Simulation summary

GeH₄/Pd(111), clean surface, coverage 0.95 per nm², reacted: split into GeH (on Pd) and 3 × H (on Pd), 3 Ge-H bonds opened
functional: r2SCAN+rVV10
Σq_Bader over the original adsorbate atoms: 0.26 e
ΔΦ_ads: -0.34 eV